interstitially segregated B at the Σ3 (111)[1-10] STGB in bcc Mo, one B atom per 0.17 nm² of boundary, pulled along its normal at 0 K with the lateral lattice held, 30-site bicrystal 4.5 Å across at its narrowest with boundaries 14 Å apart by r2SCAN meta-GGA (remark: not checked against measurements; too small to tell from the scatter between runs) => change in the ideal tensile strength from the clean boundary's -8.4 %
interstitial P at the Σ7 (321)[-111] symmetric tilt grain boundary in bcc W, one P atom per 0.38 nm² of boundary, pulled along its normal at 0 K with the lateral lattice held, 60-site bicrystal 5.5 Å across at its narrowest with boundaries 13 Å apart by r2SCAN meta-GGA (remark: not checked against measurements; too small to tell from the scatter between runs) => change in the ideal tensile strength from the clean boundary's -7.6 %